[DFT-r2SCAN] UTeO6 (space group P2_1/c): stiffness matrix element C46 = 1.9 GPa
[r²SCAN+U] CrSbO5 (space group C2/c): hole effective mass mh* at 3° from [100] = 2.3 m0, mh* along b = 7.7 m0, m* of holes at 3° from the normal to (001) = 11 m0
[DFT-r2SCAN] Hf2V3Rh intermetallic (space group R-3m): reflectivity (450 nm) = 56 %, reflectivity (550 nm) = 64 %, reflectivity (633 nm) = 67 %, reflectivity (650 nm) = 68 %
[DFT-r2SCAN] GeB3 (space group Imma): hole effective mass along [001] = 0.58 m0, hole eff. mass (a direction) = 1.2 m0, mh* along b = 1.6 m0
[DFT-r2SCAN] CuZn3 intermetallic (space group P6_3/mmc): imaginary part of the interband dielectric function at 0.5 eV = 6.5, imaginary part of the interband dielectric function at 0.75 eV = 2.1, imaginary part of the interband dielectric function at 1 eV = 1.1, imaginary part of the interband dielectric function at 1.25 eV = 1.8, imaginary part of the interband dielectric function at 1.5 eV = 4.1, imaginary part of the interband dielectric function at 2 eV = 14
[DFT-r2SCAN] silver chromium tantalum sulfide AgCrTaS4 (space group Imma): mean Bader effective charge QB of Ag = 0.48 e, mean Bader effective charge QB of Cr = 1.38 e, mean Bader effective charge QB of Ta = 2.07 e, mean Bader effective charge QB of S = -0.98 e
[DFT-HSE06] Cs2MnPdBr6 (space group Fm-3m): computed Eg = 1.0 eV
[r²SCAN+U] MgTi2VO6 (space group R3): electron density-of-states effective mass = 9.3 m0, NC (300 K) = 7.1e+20 cm^-3, energy offset of the next same-spin conduction band = 0.00 eV, hole effective mass mh* = 12 m0, DOS effective mass m*_DOS (holes) = 15 m0, effective DOS Nv (T = 300 K) = 1.5e+21 cm^-3